Computed values

PBEsol gives Ir a lattice constant a of 3.833 Å, a density of 22.67 g/cm³, a mean distance to the nearest neighbour of 2.710 Å and a mean distance from Ir to its 12 nearest neighbours of 2.710 Å. In the lab, Ir (Fm-3m) shows a = 3.83 Å (fcc, 298 K) and a density of 22.65 g/cm³ (native iridium).
HSE06@PBE gives NaSbF6 in Fm-3m (-1.5% uniaxial strain along [111]) a theoretical band gap of 7.71 eV.